DFT results

Within HSE06, rhombohedral ordered Cd0.8Mg0.2Te (space group No. 160) is found to have a theoretical band gap of 1.8 eV.

Within PBE0, triclinic AlBeInSe3Te (space group No. 1) (at 6 GPa) is found to have a theoretical band gap of 3.0 eV.

Rb2Na2MgZn3As4 (space group Fmm2) (at 1.5 GPa) was studied in r²SCAN, where its theoretical band gap equals 0.8 eV.

In the lab, PbS (Fm-3m) shows a band gap of 0.41 eV (bulk). galena (PbS) was studied in WC, where its theoretical band gap equals 0.3 eV.